r²SCAN+rVV10 gives tetrakis(dimethylamido)hafnium adsorbed on a full inhibitor layer of bis(dimethylamino)dimethylsilane (bound by SiMe2(NMe2)2 + H* → SiC4H12N* + C2H7N; 0.7 per nm²) on methyl-functionalized amorphous SiO2 (model of SiOCH) with 2.8 Si-CH3/nm² and 1.4 OH/nm² (1.45 nm² periodic slab model) (remark: not checked against measurements; one patch of a glass that a learned potential made; the slab may have a lower form) a molecular adsorption energy (negative if bound) of -0.82 eV.